Calculated properties

r2SCAN+D3(BJ)-ATM gives Mg₂SiO₄ (magnesium orthosilicate) (I4̄2d, No. 122) (at 3 GPa) an ε(0) of 8.2. In the lab, Mg2SiO4 (forsterite, Pnma) at ambient pressure shows a static permittivity of 6.2 (at 1 MHz).
GGA-PBEsol predicts that Zn₃MgCd₂Te₆ (P1, No. 1) (remark: doubtful) has an ε(0) of 11.0.
r²SCAN gives Na₃AsSe₄ (I4̄2m, No. 121) (on the lattice of Na3SbSe4) an ε(0) of 6.9.
GGA-PBEsol predicts that Sc₃LuN₂O₃ (Cm, No. 8) has an ε(0) of 22.5.